PBE0-D3(BJ)//ωB97X-D3(BJ) gives the reaction Co(CO)₂(NO)(N₂)(g) + e⁻ → Co(CO)₂(N₂)(g) + NO⁺(g) + 2e⁻ (remark: not checked against measurements) a 0 K thermochemical limit for the reaction of 11.37 eV. r2SCAN-D4//ωB97X-D3(BJ) gives dissociative electron attachment to gas-phase GaF₂(OH) yielding F⁻ and GaF(OH) (remark: not checked against measurements) a 0 K thermochemical limit for the reaction of 1.84 eV. r2SCAN-D4//ωB97X-D3(BJ) predicts that the process CHFBrI(g) + e⁻ → CHFBr(g) + I⁺(g) + 2e⁻ has a 0 K thermochemical limit for the reaction of 12.34 eV. B2GP-PLYP-D3(BJ)//ωB97X-D3(BJ) predicts that the gas-phase dissociative electron attachment e⁻ + BH(NHMe)2 → BH(NHMe) + NHMe⁻ (remark: not checked against measurements) has a 0 K thermochemical limit for the reaction of 4.83 eV. B2GP-PLYP-D3(BJ)//ωB97X-D3(BJ) gives the gas-phase dissociative ionization e⁻ + Si(CH2SiMe3)F3 → SiF3 + CH2SiMe3⁺ (rearranged) + 2 e⁻ (remark: not checked against measurements) a 0 K thermochemical limit for the reaction of 10.81 eV. PBE0-D3(BJ)//ωB97X-D3(BJ) gives the gas-phase ion-pair formation e⁻ + AlPhCl2 → AlCl2⁻ + Ph⁺ + e⁻ (remark: not checked against measurements) a 0 K thermochemical limit for the reaction of 9.89 eV. r2SCAN-D4//ωB97X-D3(BJ) predicts that the gas-phase ion-pair formation e⁻ + c-C4H6F2 → C4H6F⁺ (SMILES F[C]1CCC1) + F⁻ + e⁻ (parent molecule: 1,1-difluorocyclobutane) (remark: not checked against measurements) has a 0 K thermochemical limit for the reaction of 8.88 eV. B2GP-PLYP-D3(BJ)//ωB97X-D3(BJ) gives the gas-phase dissociative ionization e⁻ + Cu(hfac)(vtms) → Cu(hfac)⁺ + SiMe3(vinyl) + 2 e⁻ (hfac: hexafluoroacetylacetonato, vtms: vinyltrimethylsilane) (remark: not checked against measurements; the double hybrid and the other functionals disagree) a 0 K thermochemical limit for the reaction of 11.58 eV. B2GP-PLYP-D3(BJ)//ωB97X-D3(BJ) predicts that the gas-phase dissociative ionization e⁻ + tBuF → CH3CFCH3 + CH3⁺ + 2 e⁻ (parent molecule: tert-butyl fluoride) (remark: this method's mean absolute error is over its lab check's limit) has a 0 K thermochemical limit for the reaction of 13.48 eV. r2SCAN-D4//ωB97X-D3(BJ) gives the gas-phase dissociative ionization e⁻ + As(OEt)2 → As(OEt) + OEt⁺ (rearranged) + 2 e⁻ (remark: not checked against measurements) a 0 K thermochemical limit for the reaction of 9.28 eV. PBE0-D3(BJ)//ωB97X-D3(BJ) gives the gas-phase dissociative ionization e⁻ + MoO2Cl(OMe) → MoO2(OMe)⁺ + Cl + 2 e⁻ (remark: not checked against measurements) a 0 K thermochemical limit for the reaction of 12.90 eV. r2SCAN-D4//ωB97X-D3(BJ) predicts that the process TaO₂(OH)(g) + e⁻ → TaO(OH)(g) + O⁺(g) + 2e⁻ (remark: not checked against measurements) has a 0 K thermochemical limit for the reaction of 20.52 eV.